When hcp Si is calculated with LAK (remark: doubtful: it includes the strain energy of another functional's geometry), the energy difference ΔE with respect to the Pm-3m phase is 215.6 meV/atom.

We ran PBE+D3(BJ) on S in P3221, no. 154 and found that its energy difference ΔE with respect to the Pm-3m phase is -393.1 meV/atom.

We ran MACE-MPA-0+D3(BJ) (machine-learned potential) on orthorhombic SrSnO3 in Pnma, no. 62 and found that its energy difference ΔE with respect to the Pm-3m phase is -48.54 meV/atom.

We ran WC on cubic perovskite BaGeO3 in Pm-3m (started as C2/m) and found that its energy difference ΔE with respect to the Pm-3m phase is 0.18 meV/atom.

We ran rev-vdW-DF2 on tetragonal PbTiO3 in P4mm and found that its energy difference ΔE with respect to the Pm-3m phase is -15.75 meV/atom.

We ran DFT (PBE) on cubic PbHfO3 in Pm-3m (started as Pmmm) and found that its energy difference ΔE with respect to the Pm-3m phase is 0.00 meV/atom.

We ran DFT (PBEsol) on BaTiO3 in Amm2 and found that its energy difference ΔE with respect to the Pm-3m phase is -3.47 meV/atom.

We ran PBE+D3(BJ) on rhombohedral Bi (remark: doubtful: it includes the strain energy of another functional's geometry) and found that its energy difference ΔE with respect to the Pm-3m phase is -35.81 meV/atom.

When AgNbO3 in R3c, no. 161 is calculated with MACE-MPA-0 (machine-learned potential), the energy difference ΔE with respect to the Pm-3m phase is -35.33 meV/atom.

We ran DFT (PBE) on RbAgF3 in Pm-3m, no. 221 (Cmmm symmetry prior to relaxation) and found that its energy difference ΔE with respect to the Pm-3m phase is 0.27 meV/atom, its VRH Poisson's ratio is 0.338, its aggregate compressional wave velocity VP is 4.198 km/s, its speed of sound (shear waves, polycrystal) is 2.075 km/s and its Debye temperature (elastic) is 266.6 K.

We ran optB88-vdW on KNbO3 in Amm2 and found that its energy difference ΔE with respect to the Pm-3m phase is -5.44 meV/atom.

We ran rigid-ion Morse (force field) on SrZrO3 in R3m and found that its energy difference ΔE with respect to the Pm-3m phase is 0.00 meV/atom.